ORuZr₆ [P1̄, #2] by r2SCAN meta-GGA -> calculated electronic band gap 0.00 eV
GaInSn [Fmmm, #69] by HSE06 hybrid DFT -> calculated electronic band gap 0.00 eV